{"formula": "Sr2GaSbO6(100) surface", "sg": "#87", "case": "8.3-Å-thick slab", "xc": "WC", "E_vac − E_CBM [eV]": 4.7}